formula  space group  case  functional  remark  result
a free-standing (100) film of 6 cation layers cut from polar orthorhombic (Pca21) ZrO2  -  polar axis c, 1×2 cell, bare, doped with 2 In for Zr and 1 O vacancy per 51 Å² cell, dopants in the second cation layer  PBEsol on r2SCAN+rVV10 geometries  not checked against measurements  solution energy (taking up bixbyite In2O3 and giving off monoclinic ZrO2) 0.607 eV per In; change on doping in the vacuum-level step (face near the dopants minus far face) 0.15 eV
the aqueous equilibrium [Ca(C5H7O2)(H2O)5]⁺ ⇌ [Ca(C5H7O2)(OH)(H2O)3] + H2O + H⁺  -  ligand, in any protonation state: acetylacetonate  PBE0-D3(BJ)/SMD//B3LYP-D4 with no outer waters and a literature proton hydration energy  the same calculation in ωB97M-V/SMD missed its lab check; the method's mean absolute error on like measurements is 4.1 log units  pKa at 25 °C 16.6
cubic Ga3AlP4  P-43m  Be_Al defect, atomically ordered alloy, growth limit most favourable to defect formation, beryllium and aluminum chemical potentials of -0.23 and -1.01 eV, respectively, measured from the elements  r2SCAN with HSE06 band edges + a hydrogenic model with r2SCAN's band mass  not checked against measurements  formation energy with Fermi level at valence band top (charge 0) 1.01 eV
amorphous Ga-Zn-O with Ga:Zn = 2:1  -  Ga atom (neighbours O at 1.88, 1.93 and 1.97 Å; H at 1.84 Å; nearest metal Ga at 2.93 Å; 1.84 Å from the defect) with the most spin in its sphere at an O vacancy with one H 3.0 Å away (charge 0; as H on metal; the missing O was bonded to 2 Ga and 2 Zn; the metals nearest to the vacant site are Ga at 1.9 Å, Zn at 2.1 Å, Ga at 2.1 Å, Zn at 3.2 Å and Ga at 3.2 Å)  LAK on r2SCAN geometries  not checked against measurements; a learned potential made the glass; the isotropic part lacks core polarization; this form is never the stable one in HSE06  isotropic ⁶⁹Ga hyperfine coupling 2391 MHz; principal ⁶⁹Ga hyperfine value (smallest in size) 2318 MHz; principal ⁶⁹Ga hyperfine value (middle in size) 2323 MHz; principal ⁶⁹Ga hyperfine value (largest in size) 2531 MHz